YAgSe$_2$ (P$\bar{4}$2$_1$m) | HSE | computed widest gap near the Fermi level 1.868 eV | computed gap between filled and empty levels 1.868 eV